Computed values

When the reaction MoO2(acac)2* → MoO2(CH3C(O)CC(CH3)O)(acac)* + H* on Mo(110) precovered with 9.1 H per nm² (1.75 nm² cell, acac: acetylacetonate) is calculated with rev-vdW-DF2, the d(C–H) at the transition state for the bond being cleaved is 1.57 angstrom, the ν‡ (magnitude of the imaginary frequency, fixed slab) is 1112 cm-1, the Q_ads^TS (Bader, net) is -2.73 e and the ZPE difference between transition state and initial state is -0.19 eV.